Computed values

compound	space group	theory	E_f [eV atom⁻¹]
trigonal ScCrBr6	P-31c	r2SCAN+U+rVV10	-1.46
W2Pd3Pt4	C2/m	DFT (r2SCAN)	-0.23
tetragonal Nb5Rh4Zn	P4/mmm	DFT (r2SCAN)	-0.37
monoclinic C4H5LiO2	C2/c	r2SCAN+rVV10	-0.62